DFT results

trigonal Al3Co4Ti2 [P-3m1], Ti_{Co} (q = 0) (8-fold site), simulation box of 36 atoms
functional: vdW-DF-C09
DOS within ~0.4 eV of E_F: 0.888 states/eV per atom
spin polarization around the Fermi energy: -1.91 %
M_tot per cell: 2.959 Bohr magnetons
largest atomic spin magnetic moment: 0.569 Bohr magnetons

trigonal V2Nb3HfN6 [P3m1], v_{N} (q = 0) (site 1 of 6), simulation box of 48 atoms
functional: rMS-RPBEl
DOS within ~0.4 eV of E_F: 0.369 states/eV per atom

rhombohedral UB2C [R-3m], P_{C}, substituted fraction x = 1/6
functional: BEEF-vdW
DOS within ~0.4 eV of E_F: 0.896 states/eV per atom
spin polarization around the Fermi energy: 43.79 %
M_tot per cell: 10.2 Bohr magnetons
largest atomic spin magnetic moment: 1.838 Bohr magnetons

orthorhombic Au2Ca [Imma], H_{i} (q = 0), simulation box of 24 atoms
functional: PBEsol
DOS within ~0.4 eV of E_F: 0.333 states/eV per atom

NaBa3Ta2O9 [P-3m1], neutral O vacancy (next to 1 Ta), 45-atom cell
functional: HISS
DOS within ~0.4 eV of E_F: 0.385 states/eV per atom

cubic AuIrV6 [Pm-3], Ir_{Au} (q = 0), simulation box of 32 atoms
functional: OFR2
DOS within ~0.4 eV of E_F: 1.003 states/eV per atom

Y2Fe3Al [R-3m], Zr substituting for Y, 1 in 8
functional: r2SCAN
DOS within ~0.4 eV of E_F: 0.902 states/eV per atom
spin polarization around the Fermi energy: -37.19 %
M_tot per cell: 18 Bohr magnetons
largest atomic spin magnetic moment: 2.164 Bohr magnetons

tetragonal Ni5Pd2Fe [I4/mmm], V_{Ni} (q = 0) (next to 4 Fe and 8 Ni), simulation box of 32 atoms
functional: optPBE-vdW
DOS within ~0.4 eV of E_F: 1.149 states/eV per atom
spin polarization around the Fermi energy: -44.93 %
M_tot per cell: 24.66 Bohr magnetons
largest atomic spin magnetic moment: 2.853 Bohr magnetons